Simulation summary

| compound | case | method | remark | surface-normal component of the infrared intensity per cell [km/mol] |
|---|---|---|---|---|
| (101) surface of α-cristobalite SiO₂ with 4.9 Q³ silanols/nm² | band of the Si-O stretch of OH bonded to Si (mixed with the bend of OH bonded to Si; motion of the slab's own bonds; the lower in wavenumber of 2 such; 2 modes per cell) at the reacting site before the step B-O-H* + HfCl4 → B-O-HfCl3* + HCl (earlier: BCl3 binds at O-H and loses Cl as HCl, then H2O replaces the grafted group's Cl with OH, releasing HCl (twice)), 1.6 nm² surface cell | rev-vdW-DF2 | not checked against measurements | 100 |